First-principles data

compound  space group  theory  result
orthorhombic Ta₂WVC₄  Pmm2, No. 25  optPBE-vdW  energy of formation -0.20 eV/atom
tetragonal WFe₂Ni  I4/mmm, No. 139  PET-OMat-S (machine-learned potential)  lowest optical phonon at the zone centre (negative if imaginary) 148.7 cm⁻¹
tetragonal TiW₅Si₄  P4/mmm, No. 123  DFT (PBEsol)  volume 14.3 Å³/atom
orthorhombic Mg₂ZnO₃  Cmcm, No. 63  PET-OMat-S (machine-learned potential)  mean lattice thermal conductivity at 300 K 12.07 W/(m K); mean lattice thermal conductivity at 300 K with a single isotope of each element 12.26 W/(m K)